Calculated properties

We ran HSE06 on Na2Ni2TeO6 (C2/m) and found that its theoretical min. direct gap is 4.07 eV and its theoretical electronic band gap E_g with SOC included is 4.07 eV. When Rb2LaDyS4 (P2/m) is calculated with HSE06 (remark: 4f levels left out), the theoretical min. direct gap is 3.29 eV. When Tl3IBrF (P21/m) is calculated with r2SCAN+rVV10, the theoretical min. direct gap is 2.93 eV and the theoretical electronic band gap E_g with SOC included is 2.60 eV. We ran HSE06 on ordered Na1.5Li0.5CeS3 (C2/m) and found that its theoretical min. direct gap is 2.53 eV and its theoretical electronic band gap E_g with SOC included is 2.37 eV. When Ca3CdBr8 (R-3m) is calculated with r2SCAN+rVV10, the theoretical min. direct gap is 3.63 eV. When Y3AlS6 (Cmc21) is calculated with HSE06, the theoretical min. direct gap is 3.22 eV and the theoretical electronic band gap E_g with SOC included is 3.21 eV. We ran HSE06 on CaAl2Te4 (Cccm) and found that its theoretical min. direct gap is 2.27 eV, its theoretical electronic band gap E_g with SOC included is 1.94 eV and its theoretical lowest direct bandgap including spin-orbit interaction is 2.19 eV. When RbNaMo3O10 (Pnma) is calculated with HSE06, the theoretical min. direct gap is 4.46 eV and the theoretical electronic band gap E_g with SOC included is 4.28 eV. We ran HSE06 on Ni2CoSbO6 (P1) and found that its theoretical min. direct gap is 2.37 eV and its theoretical electronic band gap E_g with SOC included is 2.28 eV. When PaNpO4 (P4/mmm) is calculated with HSE06, the theoretical min. direct gap is 0.52 eV. We ran HSE06 on Rb2LiRhF6 (R-3m) and found that its theoretical min. direct gap is 4.49 eV, its theoretical electronic band gap E_g with SOC included is 4.38 eV and its theoretical lowest direct bandgap including spin-orbit interaction is 4.38 eV. We ran HSE06 on Rb3Ca2US6 (C2/m) and found that its theoretical min. direct gap is 3.02 eV. We ran r2SCAN+U on Li2MnV(PO4)2F2 (P-1) and found that its theoretical min. direct gap is 0.94 eV. We ran HSE06 on YAgP2Se6 (P-31c) and found that its theoretical min. direct gap is 2.54 eV and its theoretical electronic band gap E_g with SOC included is 2.38 eV. We ran r2SCAN+rVV10 on KMgPuBr6 (P-31c) and found that its theoretical min. direct gap is 1.07 eV and its theoretical electronic band gap E_g with SOC included is 0.93 eV. We ran HSE06 on BaCuPS4 (I-4) and found that its theoretical min. direct gap is 3.26 eV and its theoretical electronic band gap E_g with SOC included is 3.14 eV.